First-principles data

SnNiMn (110) (F-43m), film 10.2 angstroms in thickness / r²SCAN+rVV10 / electronic DOS in a window of about ±0.2 eV centered on the Fermi energy 0.462 states/eV per atom / largest atomic spin magnetic moment 4.124 μ_B
Zn5Co2La (010) (Immm), film 3.6 angstroms in thickness / HSE12s (remark: doubtful) / electronic DOS in a window of about ±0.2 eV centered on the Fermi energy 0.511 states/eV per atom
Zr3GeO (Cmcm) / vdW-DF2 / electronic DOS in a window of about ±0.2 eV centered on the Fermi energy 0.400 states/eV per atom
Sc3Au2Cu (P4/mmm) / LDA / electronic DOS in a window of about ±0.2 eV centered on the Fermi energy 0.775 states/eV per atom